Formula  Space group  Functional  Remark  Result
PoGa2S4  I4/m  rVV10+SOC  -  B_0 24 GPa
Mn2F3I  Cm  r2SCAN+D3(BJ)  not the ground state  E_f -2.23 eV/atom